Calculated properties

Task: estimate the v2-sregTM result for CaAu2AlS4 in I-42m.
Answer: DOS near EF (about ±0.2 eV) 0.272 states/eV per atom